- hexagonal Ti3Rh2In3 (P-62m, hexagonal), Si at infinite dilution: r²SCAN (remark: it replaces Rh) E_sol at the solubility limit 1.06 eV, volume change 0.0 Å³ per solute atom
- antiperovskite Ba3SnO, S at infinite dilution: r²SCAN+rVV10 (remark: it replaces O) E_sol at the solubility limit 1.12 eV, volume change 43.4 Å³ per solute atom, vacancy–solute binding energy at the most strongly binding neighbor site 0.02 eV
- rhombohedral In3Te4 (R-3m, rhombohedral), Si at infinite dilution: r²SCAN+rVV10 (remark: it replaces In) E_sol at the solubility limit 0.65 eV, volume change -10.6 Å³ per solute atom
- cubic Mn2CoAl (F-43m, cubic), Sn at infinite dilution: r²SCAN (remark: it replaces Al) E_sol at the solubility limit 0.82 eV, volume change 10.1 Å³ per solute atom
- IrO2 (P42/mnm), dilute W solute: r²SCAN (remark: it replaces Ir) E_sol at the solubility limit 1.41 eV, volume change 2.6 Å³ per solute atom
- cubic TiV3N4 (Pm-3m, cubic), Al at infinite dilution: r²SCAN (remark: it replaces V) E_sol at the solubility limit 0.38 eV, volume change -1.5 Å³ per solute atom
- tetragonal FePd2 (I4/mmm, tetragonal), Nb at infinite dilution: r²SCAN (remark: it replaces Fe) E_sol at the solubility limit 0.53 eV, volume change 4.9 Å³ per solute atom, μ_solute -0.5 Bohr magnetons
- tetragonal Cr3PdN (P-4m2, tetragonal), dilute O_N defect: r²SCAN E_sol at the solubility limit 0.49 eV, volume change 3.0 Å³ per solute atom